According to HSE06 (partly with r²SCAN force constants) + T-matrix and Boltzmann transport, Zn at the Si position in 4H-SiC in P63mc (4H polytype, Si(h) site, q = -2, no phonon-carrier scattering, defect concentration 1×10²⁰ cm⁻³, T = 300 K, RTA) (remark: the same calculation in r2SCAN missed its lab check on dopants that give free carriers; the defect's scattering is probably a little low; from a small supercell, whose images affect the defect strongly) has a frequency up to which the spectral thermal conductivity integrates to 50% of κ_lat of 2.6 THz and a mean free path below which phonons carry 50% of the heat of 1900 nm.